First-principles data

Formula; Symmetry; System; Theory; Remark; Theoretical E_gap [eV]; experiment
ordered Sr0.5Ca0.5Te; R-3m; -; B3LYP; -; 2.88; -
karelianite (vanadium sesquioxide); -; under biaxial strain of -3.6% in the (10-10) plane, other dimensions fixed; PBEsol+DMFT; -; 0.00; unstrained V2O3 (monoclinic, C2/c): optical gap 0.66 eV (low-temperature insulating phase)
TaMo3CN; Imm2; -; OFR2; -; 0.00; -
Si3GeO8; P1; -; DD-r2SCANH; -; 9.87; -
beryllium cadmium zinc sulfide (BeCdZn2S4); R3m; -; r2SCAN+D3(BJ)-ATM; -; 2.26; -
hafnium aluminum boride (Hf3Al4B2); R32; -; HSE06; -; 0.00; -
potassium lanthanum indium bromide (KLaIn2Br6); R3; -; r2SCAN+rVV10; -; 3.27; -
Cs2BaZn2Se3S; Cm; -; r2SCAN+rVV10; -; 2.08; -
BaMnGa2Ge; P4/mmm; +1.2% biaxial strain in the (100) plane; HSE06; -; 0.00; -
SrGeN2; I-42d; -; HSE06; -; 4.03; -
YAu2Si2; I4/mmm; -; TM; -; 0.00; -
Cd3SSeTe; P3m1; -; mTASK; -; 1.53; -
chalcopyrite CuBSe2; I-42d; -; MS2; -; 1.67; -
silver thallium sulfide (AgTlS); P3m1; in the KTlS lattice; HSE06; -; 1.02; -
zirconium aluminum carbide (Zr3AlC); Pm-3m; in the Ti3AlC lattice; HSE06; -; 0.00; -
InGa2AlP3Sb; Cm; -; SG4; -; 0.40; -
lead mercury zinc sulfide (PbHgZn2S4); R3m; in the CdHgZn2S4 lattice; HSE06; -; 1.80; -
lead zirconium niobium oxide (Pb2ZrNbO6); R3m; -; HSE03; doubtful: a missing or small moment may come from starting with too little spin, or none; 0.00; -
NaC2O2; C2/m; -; TASK; -; 2.99; -
ordered GaTe0.25S0.75; P3m1; -; ωB97X; -; 5.17; -
Cs2PoBrCl5; I4mm; +1% biaxial strain parallel to (100); LDA; -; 2.58; -
CdIrF6; R-3; -; HISS; -; 3.32; -
FrCs3At4; Im-3m; -; r2SCAN+D3(BJ)-ATM; -; 3.48; -
magnesium tungsten nitride (Mg3WN3); Cmcm; -; r²SCAN; -; 0.00; -